Calculated properties

r2SCAN+U run on CsCuVF6 (cesium copper vanadium fluoride) (C2/c, #15) finished: largest atomic moment = 1.48 μB, magnetisation = 0.00 T